Task: estimate the HSE06 result for As on Si's site next to Pt on Si's site in diamond cubic Si [Fd-3m] (charge 0, spin 1/2, about Cs symmetry, nucleus: Si with 4 Si at 2.35 to 2.36 Å, 5.95 Å from the atom with the most spin, mean of 2 alike) (remark: the isotropic part lacks core polarization).
Answer: isotropic ²⁹Si hyperfine coupling a -30.6 MHz and axial ²⁹Si hyperfine coupling b (A∥ = a + 2b) -4.36 MHz